Simulation summary

PET-OMAD-S (machine-learned potential) gives V2TiSi6 [C222] a lowest optical-branch frequency at the BZ center (negative for an imaginary mode) of 138.5 1/cm.